Computed values

| Crystal | Space group | System | Method | Result |
|---|---|---|---|---|
| rubidium sodium manganese hydride (RbNaMnH6) | F-43m, cubic | - | DFT-PBEsol | electron effective mass 2.32 electron masses |
| Co-Ni compound CoNi5 | P2/m, monoclinic | (100)-plane biaxial strain: +0.5% | MEAM (force field) | volume 11 Å³ per atom |